r2SCAN gives tetragonal YNi9Zn2 [P4/mbm] a density ρ of 8.33 g/cc, a ΔE vs. competing phases of 19 meV atom⁻¹, an atomization energy per atom of 4.29 eV atom⁻¹ and a total DOS at the Fermi energy of 0.85 per eV per atom. r2SCAN gives tetragonal Pm2HgSe [P4/mmm] a density ρ of 8.37 g/cc, a ΔE vs. competing phases of 74 meV atom⁻¹ and a total DOS at the Fermi energy of 0.75 per eV per atom. r2SCAN gives D024 TiPd3 [P6_3/mmc] a density ρ of 10.33 g/cc, a ΔE vs. competing phases of -83 meV atom⁻¹, an atomization energy per atom of 4.90 eV atom⁻¹ and a total DOS at the Fermi energy of 0.31 per eV per atom. r2SCAN predicts that orthorhombic Y2Ir2Al [Immm] has a density ρ of 9.70 g/cc, a ΔE vs. competing phases of -25 meV atom⁻¹, an atomization energy per atom of 6.21 eV atom⁻¹ and a total DOS at the Fermi energy of 0.46 per eV per atom. r2SCAN gives tetragonal CoPt8 [I4/mmm] a density ρ of 20.00 g/cc, a ΔE vs. competing phases of -7 meV atom⁻¹, an atomization energy per atom of 5.65 eV atom⁻¹ and a total DOS at the Fermi energy of 1.05 per eV per atom. r2SCAN+rVV10 predicts that rhombohedral MgIn2Te4 [R-3m] has a density ρ of 6.05 g/cc, an atomization energy per atom of 2.97 eV atom⁻¹ and a total DOS at the Fermi energy of 0.144 per eV per atom. Measurements on MgIn2Te4 (β-Cu2HgI4 type, I-42m) find a density of 5.39 g/cm³. r2SCAN+rVV10 gives monoclinic Bi5Cu4S10 [C2/m] a density ρ of 6.57 g/cc, a ΔE vs. competing phases of 6 meV atom⁻¹, an atomization energy per atom of 3.54 eV atom⁻¹ and a total DOS at the Fermi energy of 0.37 per eV per atom. Experiment gives Bi5Cu4S10 (C2/m) a density of 6.39 g/cm³ (single crystal, X-ray density, X-ray diffraction). r2SCAN predicts that L12 LaPb3 [Pm-3m] has a density ρ of 10.43 g/cc, a ΔE vs. competing phases of -18 meV atom⁻¹, an atomization energy per atom of 3.65 eV atom⁻¹ and a total DOS at the Fermi energy of 0.74 per eV per atom. r2SCAN+rVV10 gives tetragonal Ga2TeS2 [I4_1md] a density ρ of 4.32 g/cc, a ΔE vs. competing phases of -18 meV atom⁻¹ and an atomization energy per atom of 3.61 eV atom⁻¹. r2SCAN+rVV10 gives Sr3Ga2N4 [Pnna] a density ρ of 5.30 g/cc, a ΔE vs. competing phases of -13 meV atom⁻¹ and an atomization energy per atom of 4.31 eV atom⁻¹. In experiments on Sr3Ga2N4 (Pnna), the density is 5.204 g/cm³ (orthorhombic, X-ray density). r2SCAN gives hexagonal Nb2SiC [P6_3/mmc] a density ρ of 6.74 g/cc, a ΔE vs. competing phases of 65 meV atom⁻¹, an atomization energy per atom of 6.88 eV atom⁻¹ and a total DOS at the Fermi energy of 0.30 per eV per atom. r2SCAN+rVV10 predicts that hexagonal Hf2PbC [P6_3/mmc] has a density ρ of 13.48 g/cc, a ΔE vs. competing phases of -39 meV atom⁻¹, an atomization energy per atom of 6.80 eV atom⁻¹ and a total DOS at the Fermi energy of 0.37 per eV per atom. r2SCAN+rVV10 gives tetragonal Ag3SiS4 [I-42m] a density ρ of 4.66 g/cc, a ΔE vs. competing phases of 39 meV atom⁻¹, an atomization energy per atom of 3.67 eV atom⁻¹ and a total DOS at the Fermi energy of 0.90 per eV per atom. r2SCAN gives Ir3Si2 [P-3m1] a density ρ of 14.89 g/cc, a ΔE vs. competing phases of -66 meV atom⁻¹, an atomization energy per atom of 6.82 eV atom⁻¹ and a total DOS at the Fermi energy of 0.20 per eV per atom. Experiment gives Ir3Si2 (hexagonal, P63/mmc) a density of 15.22 g/cm³. r2SCAN+rVV10 gives NaLa2TaO6 [P21/c] a density ρ of 7.01 g/cc, a ΔE vs. competing phases of -8 meV atom⁻¹ and an atomization energy per atom of 6.89 eV atom⁻¹. r2SCAN predicts that monoclinic La2IrGe2 [C2/m] has a density ρ of 8.40 g/cc, a ΔE vs. competing phases of -1 meV atom⁻¹, an atomization energy per atom of 5.49 eV atom⁻¹ and a total DOS at the Fermi energy of 0.64 per eV per atom.